crystal, symmetry, case, method, remark, result
NbSi2 (niobium disilicide), P6222, "Re diffusion via vacancies, substitutional on the Nb site, paired with V_Nb", optB86b-vdW on r2SCAN geometries, the same calculation in r2SCAN missed its lab check, activation energy of diffusion at a fixed vacancy concentration 4.77 eV
amorphous phase of As2Se3, -, "reaction As-Se + H2 → As-H + H-Se of one molecule with one As-Se bond, for one 2.44 Å As–Se bond chosen for its low-energy transition state, attacked As coordinated by 3 Se, leaving Se by 2 As, As–Se–As angle 84°", r2SCAN+rVV10, this method missed its lab check on reaction energies; a learned potential made the glass, "ΔE_rxn (vs. free molecule + empty glass, negative = favourable) 0.28 eV"
Ni(Me-amd)2 adsorbed on Ni/Si-terminated NiSi(010) (axes b < a < c), -, "Me-amd: N,N'-dimethylacetamidinate", optB88-vdW//rev-vdW-DF2, "the same calculation in rev-vdW-DF2 missed its lab check on binding energies; the surface itself rearranges; some starts fell apart, so it may be short-lived", "harmonic-oscillator adsorption free energy at 10 Pa, 200 °C -3.06 eV; harmonic-oscillator adsorption free energy at 10 Pa, 300 °C -2.70 eV; harmonic-oscillator adsorption free energy at 10 Pa, 400 °C -2.35 eV"
ZrC (zirconium carbide), Fm-3m, "O interstitial defect, O kicks out one C and occupies its site, O2 partial pressure of 1 bar, neglecting compound formation", RPBE on rescaled r2SCAN geometries, "not checked against measurements; beyond the dilute limit, so only a formal value", log10 of the oxygen solubility (atoms per host atom) at 100 °C 6.3; log10 of the oxygen solubility (atoms per host atom) at 400 °C 2.0; log10 of the oxygen solubility (atoms per host atom) at 800 °C 0.1
one K atom on free-standing monolayer 1H-MoS2 with O substituting both S atoms of one column, -, "adsorption geometry, 81-atom sheet under periodic boundary conditions", r2SCAN+rVV10, the spin state depends on the k-mesh, "absolute HOMO level on the vacuum scale, atom side -3.67 eV; LUMO energy relative to the vacuum level on the atom's side -3.59 eV"
the reaction 3 Al(CH3CH(CH2)CH3)3(g) + Ni(CO)4(g) → NiAl3(s) + 9 CH3C(CH2)CH3(g) + 4 CO(g) + 9/2 H2(g), -, -, RPBE//rev-vdW-DF2, "this method missed its lab check, putting depositions too far uphill", reaction energy (electronic) 5.20 eV; ΔG at 200 °C with each gas at 1 bar -5.56 eV; ΔG at 300 °C with each gas at 1 bar -7.49 eV; ΔG at 400 °C with each gas at 1 bar -9.42 eV
monoclinic hafnia, P21/c, "substitutional Sn impurity at the Hf site paired with a substitutional Ti impurity at the Hf site, charge +1, spin 1/2, about C1 symmetry, nucleus: O with 1 Sn at 2.03 Å and 2 Hf at 2.07 to 2.18 Å, 2.8 Å from the atom with the most spin", HSE06 hybrid DFT, -, isotropic ¹⁷O HFCC -3.67 MHz; ¹⁷O anisotropic hfi parameter (A∥ − a)/2 -4.71 MHz; e²qQ/h for ¹⁷O -4.23 MHz; η_Q 0.49; spin-up minus spin-down electron count in the atom's Voronoi cell 0.024 electrons; s-orbital spin population in the atom's PAW sphere 0.001 electrons
"Al3Ta(110) surface reaction TaF5* → TaF4* + F* (Al-terminated slab, 17.2 at./nm² of preadsorbed Al)", -, A = 1.4 nm², harmonic transition-state theory on RPBE//rev-vdW-DF2, "may be too fast, as any rise to the separated fragments isn't counted; the reactant is unbound in this method, so this means little", "200 °C forward rate constant, log10(k/s⁻¹) 7.6; 300 °C forward rate constant, log10(k/s⁻¹) 8.4; 400 °C forward rate constant, log10(k/s⁻¹) 9.0"
cleavage of SiCl4* into SiCl3* + Cl* on a tetragonal WSi2(112) slab terminated by Si and pre-covered by 4.8 CH3 per nm², -, A = 1.24 nm², harmonic transition-state theory on r2SCAN+rVV10//rev-vdW-DF2, "the same calculation in rev-vdW-DF2 missed its lab check on clean surfaces' barriers; only an estimate, as no saddle converged; may be too fast, as any rise to the separated fragments isn't counted", "200 °C forward rate constant, log10(k/s⁻¹) -7.0; 300 °C forward rate constant, log10(k/s⁻¹) -3.5; 400 °C forward rate constant, log10(k/s⁻¹) -1.0; log10 of the reactive uptake coefficient at 300 °C, excluding site blocking by the layer -17.2"
"Ge(111), with one H on each top Ge atom", -, "etch step (*Ge)2Ge(OH)2 + H2O(g) + NH3(g) → (*Ge)Ge(OH)3 + *GeH + NH3(g) (H2O breaking the Ge-Ge back bond, with NH3 as the proton's relay; once the site has reacted with 1 H2O), 1.25 nm² cell", r2SCAN+rVV10, the saddle covers only a later part of the step, lower limit for the imaginary reaction-coordinate frequency of the activated complex 852 1/cm
subsurface carbon occupying an interstitial position in Ru(10-11), -, "C coverage of 1.5 atoms/nm², most favorable site at most 2.15 Å beneath the surface", rev-vdW-DF2, this method missed its lab check on pure metals, C absorption energy relative to CH4(g) − 2 H2(g) (negative if exothermic) 2.13 eV; relative energy vs. surface C 1.65 eV
"Mg-doped GaAlAs2 (P-4m2, 1.4×10²¹ cm⁻³, 12.5% of Ga sites substituted)", -, "ordered alloy supercell, periodic charge-neutral doping, pristine r2SCAN lattice constants, SOC not included", HSE06 on r2SCAN geometries, not checked against measurements, "ratio of doped to pristine band group velocity at the Fermi level, with supercell folding corrected for 0.93; spectral weight retained by the unfolded band at E_F 85 %; magnesium admixture in the band at the Fermi energy 1.3 %; band weight on replaced host atom (undoped, at FS) 1.9 %"
Ga2O3(010) (β phase) with a hydroxylated surface of 5.8 terminal and 5.8 bridging OH per square nanometre, -, "etch step *Ga + *OH + HBr(g) → *Ga-Br + H2O(g) (HBr turning OH into H2O), in-plane cell area of 1.37 nm²", RPBE//r2SCAN+rVV10, not checked against measurements; a barrierless path may exist; a better way to the gas may need less; a higher saddle may lie on the way; the saddle covers only a later part of the step, "maximum energy increase from any state to any later state along the reaction path, counting desorption 0.58 eV"
4H-silicon carbide, -, "substitutional Nb impurity at the Si site, 4H polytype, charge 0, spin 1/2, on the quasi-cubic site of Si, about C1 symmetry, nucleus: Si with 4 C at 1.85 to 1.89 Å, 3.11 Å from the atom with the most spin", HSE06 hybrid DFT, not fully relaxed; the isotropic part lacks core polarization, ²⁹Si isotropic hyperfine coupling constant -45.0 MHz; ²⁹Si anisotropic hyperfine parameter b (with A∥ = a + 2b) -2.03 MHz
reaction Cu(hfac)(cod)* + H* → Cu(cod)* + Hhfac* on Al-terminated θ-CuAl2(001) precovered with 13.7 H per nm², -, "1.83 nm² cell, Hhfac: hexafluoroacetylacetone (enol), cod: 1,5-cyclooctadiene, hfac: hexafluoroacetylacetonate", rev-vdW-DF2, "this method missed its lab check on clean surfaces' barriers; the surface itself rearranges; the layer rearranges into a higher form than its reference, and a lower one may exist; an adsorbed state may be short-lived; it may split as it lands; may include a further rebuilding of the surface; only an estimate, as no saddle converged", activation energy relative to the separately adsorbed reactants 2.00 eV
GaP (gallium phosphide), -, "substitutional Sb impurity at the Ga site, total magnetic moment 0 μB for q = 0 and 1 μB for q = -1", HISS, "from an extrapolated curve; such barriers missed their lab check, and real ones can be far lower", "E_b (Marcus), electron capture, q = 0 0.03 eV"
reaction Rh(acac)3* → Rh(CH3C(O)CHC(CH2)O)(acac)2* + H* on Rh(111) precovered with 15.9 Zn per nm², -, "1.57 nm² cell, acac: acetylacetonate", harmonic transition-state theory on RPBE//rev-vdW-DF2, "may be too fast, as any rise to the separated fragments isn't counted", log10 of the reaction probability per gas-surface collision at 300 °C -36.6
clean anatase TiO2(101), -, "F atom (bonded to Ti of the surface) of reacted ClF3 (split into ClF2 (on O) and F (on Ti)), coverage = 0.86/nm2", HSE06 ΔSCF on r2SCAN+rVV10 geometries, not checked against measurements; other products may be lower, F 1s binding energy shift with respect to the mean F bonded to Cl in the free ClF3 molecule (3 atoms) -3.73 eV
the aqueous cleavage of the Sc-O bond of Sc(OH)2(H2O)-OSi(OH)3 (a cluster model of a silicate of Sc) by HCl, -, "3 further explicit waters, etchant at 1 mol/L, its parts already together, a path on which the metal first binds the new group", ωB97M-V/SMD//B3LYP-D4, "this method missed its lab check; the metal has fewer neighbors than in many solids, so may react far more easily than its film; the metal may hold too few waters; ωB97M-V's barriers on metals are below measured ones; forms with a further bridge, which can be much lower, were left out", maximum Gibbs energy rise from the reactants or any minimum to a later transition state at 25 °C 59.7 kJ/mol; log10 of the reaction rate per bond in 1/s from the Eyring equation at 25 °C with the preassociated etchant complex at 1 M 2.3
dissociation of CH3OH* into CH3O* and H* on the Si-terminated HfSi(210) surface (lattice parameters b < c < a), -, -, optB88-vdW//rev-vdW-DF2, not checked against measurements, ΔE_r (each adsorbed species calculated separately) -0.66 eV
Mo interstitial in a-Ge2As3Se5, -, "defect charge +4, energetically preferred site of each cell, arithmetic mean over cells", r2SCAN meta-GGA, a learned potential made the glass; charge or spin leaves the guest in some cells; the guest binds to a flaw of the glass in some cells, Q_B(Mo) 1.14 e; total magnetic moment 2 μB
Si0.5Ge0.5(100)-(2×1) with the dangling bond of every dimer atom saturated by one Cl, -, "C atom (in C4H10AlO; bonded to 3 H and C; one of 2 alike) of reacted AlMe2(OiPr) (split into C4H10AlClO (with Cl from the slab, with no bond to the surface) and CH3 (on Ge)), coverage = 0.82/nm2", PBEsol ΔSCF on r2SCAN+rVV10 geometries, not checked against measurements; one random arrangement of the alloy; other products may be lower, C 1s binding energy shift relative to C bonded to 3 H and C in gas-phase AlMe2(OiPr) -0.82 eV
H2 adsorbed on the mixed aluminum/nickel-terminated (110) face of NiAl already covered with 4.3 N(CH3)2 species per square nanometer, -, A = 0.94 nm², RPBE//rev-vdW-DF2, the same calculation in rev-vdW-DF2 missed its lab check on clean surfaces, E_ad (negative = bound) 0.02 eV; ΔE_ads relative to the clean surface (positive = weaker adsorption) 0.01 eV
HCOOH* → HCO* + OH* on CH2CHCHCH2-precovered Mo(110) (1.8 CH2CHCHCH2/nm²), -, A = 1.12 nm², rev-vdW-DF2, this method missed its lab check on clean surfaces' barriers; the layer has a lower arrangement that the search missed, "E_TS − E_IS, with the adsorbed reactant as initial state 0.19 eV; E_a of the reverse step, with the products adsorbed apart as the reference 1.69 eV; change in transition-state energy from the clean surface, with both energies relative to the gas 0.00 eV"
anatase TiO2 with 1 In for Ti and 1 interstitial H in 8 formula units, -, "lowest arrangement found, stress-free, space group Cm, the ideal anatase cell's axes a ≤ b", DFT-LDA, the same calculation in r2SCAN+rVV10 missed its lab check, wavenumber of the soft transverse optical phonon polarised along c 275 1/cm
In3AlAs4, P-43m, "substitutional Ir impurity at the Al site, ordered alloy", r2SCAN+rVV10, -, "Q_Bader(Ir), q = +2 -0.21 e; Q_Bader(Ir), q = +1 -0.22 e"
reaction CoO(Cp)* → Co(Cp)* + O* on Co(0001), -, -, optB88-vdW//rev-vdW-DF2, the same calculation in rev-vdW-DF2 missed its lab check, "E_TS − E_IS, with the adsorbed reactant as initial state 0.43 eV"
V_N–F complex near the Al2O3/GaN(0001) interface, -, "Al2O3/GaN interface 1, gallium-polar (0001) orientation of the GaN, 1.5 Å into the GaN", HSE06 hybrid DFT, one site in one model; a metastable level; its depth differs with its charge; this method missed its lab check, "ε(+1/0) − E_VBM, GaN 1.81 eV"
wurtzite AlN, P63mc, "Si on Al's site next to interstitial N, charge -1, spin 1/2, about C1 symmetry, nucleus: Al with 5 N at 1.92 to 2.08 Å, 2.94 Å from the atom with the most spin", HSE06 hybrid DFT, this charge is never the stable one; the isotropic part lacks core polarization, isotropic ²⁷Al HFCC 27.6 MHz; ²⁷Al anisotropic hyperfine constant b (A∥ = a + 2b) 1.37 MHz
aqueous H2O attack on the Si-O bond of the SiF3-OSi(CH3)3 cluster (silylated oxide or low-k film model), -, "3 additional explicit water molecules, pure water, associative mechanism", LC-ωPBE-D3(BJ)/SMD//B3LYP-D4, this method missed its lab check; the change with temperature is unreliable, decadic logarithm of the Eyring–Polanyi rate per bond in s⁻¹ at 80 °C in neat water 4.9; decadic logarithm of the Eyring–Polanyi rate per bond in s⁻¹ at 160 °C in neat water 4.8
cristobalite-like GeSe2, I-42d, Rh on Ge's site, r2SCAN+rVV10 with HSE06 band edges, less sure for a partly filled d or f shell, (+1/0) thermodynamic transition level above the valence band edge 0.57 eV; (+1/0) thermodynamic transition level below the conduction band edge 1.81 eV; (0/-1) thermodynamic transition level above the valence band edge 1.10 eV; (0/-1) thermodynamic transition level below the conduction band edge 1.27 eV; (-1/-3) thermodynamic transition level above the valence band edge 1.93 eV; (-1/-3) thermodynamic transition level below the conduction band edge 0.45 eV
Co(acac)3 adsorbed on Si-terminated CoSi2(111) precovered with 16.1 Si per nm², -, "1.49 nm² cell, acac: acetylacetonate", RPBE//rev-vdW-DF2, the same calculation in rev-vdW-DF2 missed its lab check on clean surfaces; it binds differently on the clean surface, ΔE_ads relative to the clean surface (positive = weaker adsorption) -0.33 eV